Al15Si8SbSe8 in C2 by r²SCANh => volume 23.6 Å^3/atom
monoclinic Hf<sub>2</sub>TiSe<sub>4</sub> in C2/m by r²SCAN+rVV10 => volume 21.2 Å^3/atom
PbZr2TiO8 in P2 by r²SCAN => volume 12.2 Å^3/atom
tetragonal SmPtGa<sub>3</sub> in I-4m2 by r²SCAN => volume 18.5 Å^3/atom